Simulation summary

[rev-vdW-DF2] MoOCl2 adsorbed on Mo(321) (remark: some starts fell apart, so it may be short-lived): minimum Mo-Mo bond length between adsorbate and surface = 2.50 Å, nearest-neighbour Cl_ads–Mo_surf distance = 2.52 Å, nearest-neighbour O_ads–Mo_surf distance = 2.07 Å, maximum Mo–Cl bond distance in the adsorbate = 2.72 Å, internal Mo-O bond length of the adsorbate = 2.12 Å
[rev-vdW-DF2] MoO(NH3)Cl adsorbed on Mo/N-terminated β-Mo2N(001): minimum Mo-Mo bond length between adsorbate and surface = 2.65 Å, nearest-neighbour Cl_ads–Mo_surf distance = 2.49 Å, nearest-neighbour O_ads–Mo_surf distance = 2.00 Å, internal Mo-Cl bond length of the adsorbate = 2.43 Å, internal Mo-N bond length of the adsorbate = 2.29 Å, internal N-H bond length of the adsorbate = 1.02 Å